Simulation summary

When the reaction O-InCl2* + Sb(SiMe3)3 → O-InCl(Sb(SiMe3)2)* + SiMe3Cl (ligand swap with a co-reactant; following O-H* + InCl3 → O-InCl2* + HCl; the grafted In is bonded to one O and one OH of the surface) on hydroxylated (101) surface of α-cristobalite SiO2, 4.9 OH nm⁻², all single silanols (1.63 nm² slab cell) is calculated with transition-state theory on rev-vdW-DF2//r²SCAN+rVV10 (remark: not checked against measurements), the log10 of the rate constant in s⁻¹ from the adsorbed state at 100 °C is -1.1, the log10 of the rate constant in s⁻¹ from the adsorbed state at 200 °C is 1.8, the log10 of the rate constant in s⁻¹ from the adsorbed state at 300 °C is 3.6 and the log10 of the rate constant in s⁻¹ from the adsorbed state at 400 °C is 4.9.